In the lab, Ti5Ge3 (P63/mcm) shows a = 7.56, c = 5.23 Å (D8_8).
Task: estimate the DFT (PBEsol) result for Ti₅Ge₃ in P6₃/mcm, #193.
Answer: cell length a 7.500 Å, unit cell dimension c 5.151 Å, crystal density 6.051 g/cm3, average nearest-neighbour interatomic distance 2.569 Å, shortest Ge–X distance (X in the first shell) 2.567 Å and largest Ge–ligand distance in the first coordination shell 3.057 Å